Compound, System, Theory, Remark, Result
clean Co(0001), "C atom (bonded to 2 H and 2 C) of intact adsorbed EtCOOH, adsorbate coverage of 1.19 per nm²", RPBE ΔSCF on r2SCAN+rVV10 geometries, "its lab check passed, but had no case like this; the hole is probably overscreened in this small cell; a charge-transfer final state, so the main line may lie higher", "C 1s core-level binding energy (CLBE, Fermi-level reference, aligned to one measured peak) 286.07 eV"
clean m-HfO2(001), "C atom (bonded to O and Mo, and to O of the surface) of intact adsorbed Mo(CO)6, adsorbate coverage of 0.95 per nm²", HSE06 ΔSCF on r2SCAN+rVV10 geometries, "its lab check passed, but had no case like this; the surface is metastable, as it has a lower form; a bond of the surface opens", "C 1s binding energy (referenced to the vacuum level of the adsorbate-free surface, calibrated to one measured line) 292.89 eV"
F/a-SiO2 at 4.1 F atoms nm⁻², "C atom (bonded to 3 H and C; one of 6 alike) of intact adsorbed Mo(NtBu)2(NMe2)2, adsorbate coverage of 0.69 per nm²", r2SCAN ΔSCF on r2SCAN+rVV10 geometries, "its lab check passed, but had no case like this; one small patch, and a learned potential made the glass; the surface is metastable, as it has a lower form", "C 1s binding energy (referenced to the vacuum level of the adsorbate-free surface, calibrated to one measured line) 290.64 eV"
clean W(110), "C atom (in C8H21N2Si; bonded to 3 H and C; one of 3 alike) of reacted SiH2(NEt2)2 (split into C8H21N2Si (on W) and H (on W)), adsorbate coverage of 0.67 per nm²", PBEsol ΔSCF on r2SCAN+rVV10 geometries, "its lab check passed, but had no case like this; other products may be lower; the hole is probably overscreened in this small cell; a charge-transfer final state, so the main line may lie higher", "C 1s core-level binding energy (CLBE, Fermi-level reference, aligned to one measured peak) 285.55 eV"
hydroxylated (0001) surface of hexagonal La2O3 with 10.0 OH groups per nm², "C atom (in C9H24N3Zr; bonded to 3 H and N; one of 3 alike) of the adsorbed product of the step O-H* + Zr(NEtMe)4 → O-Zr(NEtMe)3* + HNEtMe, adsorbate coverage of 0.83 per nm²", PBEsol ΔSCF on r2SCAN+rVV10 geometries, "its lab check passed, but had no case like this; one of several forms of this termination; the surface is metastable, as it has a lower form; the product may have lower forms; a little less sure, as it converged slowly", "C 1s binding energy (referenced to the vacuum level of the adsorbate-free surface, calibrated to one measured line) 289.23 eV"
hydroxylated (001) surface of anatase TiO2 with 4.7 terminal OH groups per nm², "C atom (in C2H8N, which has no bond to the surface; bonded to 3 H and N; one of 2 alike) of reacted HNMe2 (turned into C2H8N (with H from the slab, with no bond to the surface)), adsorbate coverage of 0.78 per nm²", PBEsol ΔSCF on r2SCAN+rVV10 geometries, the real surface's full reconstruction is left out; other products may be lower, "C 1s binding energy (referenced to the vacuum level of the adsorbate-free surface, calibrated to one measured line) 292.38 eV"
"Ru(0001)-p(2×2)-O (θ = 1/4, hcp sites)", "C atom (bonded to 2 H and 2 C) of intact adsorbed Si(nPr)(OMe)3, adsorbate coverage of 0.57 per nm²", r2SCAN ΔSCF on r2SCAN+rVV10 geometries, "its lab check passed, but had no case like this", "C 1s core-level binding energy (CLBE, Fermi-level reference, aligned to one measured peak) 284.63 eV"
"chlorinated α-Al2O3 (0001), terminal Cl at 5.1 nm⁻², bridging OH at 5.1 nm⁻²", "C atom (in C4H13N2Si; bonded to 3 H and N; C-N 1.50 Å; one of 2 alike) of the adsorbed product of the step O-H* + SiH(NMe2)3 → O-SiH(NMe2)2* + HNMe2, adsorbate coverage of 0.73 per nm²", HSE06 ΔSCF on r2SCAN+rVV10 geometries, "its lab check passed, but had no case like this; the product may have lower forms", "C 1s binding energy (referenced to the vacuum level of the adsorbate-free surface, calibrated to one measured line) 292.56 eV"
bare Si(100) p(2×2) surface with tilted dimers, "C atom (bonded to 3 H and C; one of 9 alike) of intact adsorbed Ta(NtBu)(NEt2)3, adsorbate coverage of 0.42 per nm²", PBEsol ΔSCF on r2SCAN+rVV10 geometries, "its lab check passed, but had no case like this; at best metastable, as a reacted form is lower", "C 1s binding energy (referenced to the vacuum level of the adsorbate-free surface, calibrated to one measured line) 290.28 eV"
bare (11-20) face of 4H-SiC, "C atom (in CH3; bonded to 3 H, and to Si of the surface) of reacted SiMe3Cl (split into C2H6ClSi (on C and Si) and CH3 (on Si)), adsorbate coverage of 0.93 per nm²", PBEsol ΔSCF on r2SCAN+rVV10 geometries, "its lab check passed, but had no case like this; other products may be lower", "C 1s binding energy (referenced to the vacuum level of the adsorbate-free surface, calibrated to one measured line) 288.85 eV; C 1s core-level shift with respect to the substrate line 0.75 eV"
pristine GaN(10-10), "C atom (bonded to H and 2 C, and to Ga of the surface) of intact adsorbed acetylacetone (enol), adsorbate coverage of 1.01 per nm²", HSE06 ΔSCF on r2SCAN+rVV10 geometries, "its lab check passed, but had no case like this; at best metastable, as a reacted form is lower", "C 1s binding energy (referenced to the vacuum level of the adsorbate-free surface, calibrated to one measured line) 289.25 eV"
"hydroxylated wurtzite ZnO(0001), with 5.6 bridging OH per nm²", "C atom (bonded to O and 2 C) of intact adsorbed acetylacetone (enol), coverage 0.92 per nm²", PBEsol ΔSCF on r2SCAN+rVV10 geometries, "the slab has an unscreened polarization field; the slab's own field lowers the top's lines by roughly 0.2 eV against the substrate's; at best metastable, as a reacted form is lower; a bond of the surface opens; less sure, as electrons probably drifted into a level that the hole pulls down", "C 1s binding energy (referenced to the vacuum level of the adsorbate-free surface, calibrated to one measured line) 289.85 eV"
"p(2×1)-O/Mo(110) (0.5 ML, threefold hollow)", "C atom (in C13H17HfO; bonded to 3 H and C; 4.8 Å above the adsorbate-free surface's top heavy atom) of reacted Hf(MeCp)2Me(OMe) (split into C13H17HfO (on Mo and O) and CH3 (on Mo)), adsorbate coverage of 0.55 per nm²", r2SCAN ΔSCF on r2SCAN+rVV10 geometries, "its lab check passed, but had no case like this; other products may be lower; the hole is probably overscreened in this small cell; a charge-transfer final state, so the main line may lie higher", "C 1s core-level binding energy (CLBE, Fermi-level reference, aligned to one measured peak) 285.96 eV"
"amorphous Si2N2O with 1.7 NH2, 3.4 OH and 3.4 NH per nm²", "C atom (in CH3O3S, which has no bond to the surface; bonded to 3 H and S) of reacted MeSO3H (split into CH3O3S (with no bond to the surface) and H (on N)), coverage 0.85 per nm²", PBEsol ΔSCF on r2SCAN+rVV10 geometries, "its lab check passed, but had no case like this; one small patch, and a learned potential made the glass; the surface is metastable, as it has a lower form; other products may be lower", "C 1s binding energy (referenced to the vacuum level of the adsorbate-free surface, calibrated to one measured line) 290.10 eV"
clean β-Si3N4(0001) surface, "C atom (in C4F5; bonded to 2 F and 2 C) of reacted octafluorocyclobutane (split into C4F5 (on N and Si) and 3 × F (on Si)), adsorbate coverage of 0.67 per nm²", r2SCAN ΔSCF on r2SCAN+rVV10 geometries, "its lab check passed, but had no case like this; the surface is metastable, as it has a lower form; other products may be lower; less sure, as electrons probably drifted into a level that the hole pulls down", "C 1s binding energy (referenced to the vacuum level of the adsorbate-free surface, calibrated to one measured line) 295.31 eV"
pristine In0.5Ga0.5As(110), "C atom (bonded to H, O and 2 C) of intact adsorbed iPrOH, adsorbate coverage of 0.69 per nm²", PBEsol ΔSCF on r2SCAN+rVV10 geometries, "its lab check passed, but had no case like this; the alloy is an ordered stand-in", "C 1s binding energy (referenced to the vacuum level of the adsorbate-free surface, calibrated to one measured line) 291.80 eV"